{"formula": "VMn", "sg": "Pm-3m", "xc": "DFT-r2SCAN", "density [g/cm³]": 6.68, "cohesive energy [eV/atom]": 4.17, "states at Fermi level [per eV per atom]": 0.624}
{"formula": "Co2Pr2Si2I", "sg": "P2_1/m, No. 11", "xc": "DFT-r2SCAN", "formation energy [eV per atom]": -0.87}
{"formula": "strontium aluminum fluoride (SrAlF5)", "sg": "C2/c, No. 15", "xc": "DFT-PBE", "magnetic moment [μB per atom]": 0.00}
{"formula": "Cd2KAs2", "sg": "P-3m1, No. 164", "xc": "DFT-r2SCAN", "magnetic moment [μB per atom]": 0.00}
{"formula": "zinc-doped CuInSe2 containing 30 mol% CuGaSe2, with a dopant concentration of 10^17 cm⁻³, grown at 600 °C with anion and copper shares of 1 and 1 respectively", "xc": "HSE (33% exact exchange)", "acceptor level [eV]": 0.0393}
{"formula": "BeAcSi", "sg": "I4_1md, No. 109", "xc": "DFT-r2SCAN", "largest atomic moment [μB]": 0.13, "magnetisation [T]": 0.12, "size of the spin polarisation at Fermi level [%]": 44}
{"formula": "ThCs2I6", "sg": "Fm-3m, No. 225", "xc": "HISS", "calculated band gap by HISS [eV]": 4.11, "calculated excess of the least direct gap over the band gap by HISS [eV]": 0.00}
{"formula": "Ga2CuTlO4", "sg": "C2, No. 5", "xc": "HSE06+D3", "formation energy [eV per atom]": -1.28}